{"compound": "orthorhombic InAgSe2(010) slab", "system": "17.1 Å thick film", "method": "r²SCAN", "EA [eV]": 4.75}